First-principles data

Within hybrid DFT (HSE06), Ca on Hf's site next to W on Hf's site in monoclinic HfO2 [P21/c] (charge +1, spin 1/2, about C1 symmetry, nucleus: Hf with 7 O at 2.04 to 2.20 Å, 2.09 Å from the atom with the most spin) (remark: this charge is never the stable one; the isotropic part lacks core polarization) is found to have a ¹⁷⁷Hf Fermi contact hyperfine interaction of -21.6 MHz and a ¹⁷⁷Hf anisotropic hyperfine parameter b (A∥ = a + 2b) of -0.80 MHz.
A Si–Sr defect pair ($\mathrm{Si_{Hf}}$–$\mathrm{Sr_{Hf}}$) in HZO [Pc] (polar orthorhombic phase, Hf and Zr in alternate (001) planes, charge -1, spin 1/2, about C1 symmetry, nucleus: Hf with 7 O at 2.07 to 2.21 Å, 2.14 Å from the atom with the most spin) was studied in r2SCAN on HSE06 geometries (remark: this charge is never the stable one; the isotropic part lacks core polarization), where its ¹⁷⁷Hf Fermi contact hyperfine interaction equals -13.8 MHz and its ¹⁷⁷Hf anisotropic hyperfine parameter b (A∥ = a + 2b) equals -0.47 MHz.